{"formula": "TiRuTe", "sg": "#216", "xc": "HSE06 hybrid DFT", "calculated bandgap [eV]": 1.70}
{"formula": "zircon-type BNbO₄", "xc": "HSE06 hybrid DFT", "calculated direct band gap [eV]": 4.200}
{"formula": "Co", "sg": "Im-3m", "xc": "DFT (PBE)", "remark": "doubtful: the cell is unstable against strain in DFT", "single-crystal elastic constant C11 [GPa]": 180.8, "single-crystal elastic constant C12 [GPa]": 206.8, "single-crystal elastic constant C44 [GPa]": 131.9}
{"formula": "α-tin", "xc": "DFT (PBE)", "HV (empirical estimate) [GPa]": 3.095, "aggregate compressional wave velocity VP [km/s]": 3.433, "aggregate shear-wave velocity VS [km/s]": 1.957, "Debye temperature ΘD from the average sound velocity [K]": 194.6, "lab value": "Debye temperature 210 K (gray, calorimetric, low-temperature limit); Sn (I41/amd): Vickers hardness 5 kgf/mm², longitudinal speed of sound 3390 m/s (polycrystal), transverse speed of sound 1.7 km/s (isotropic)"}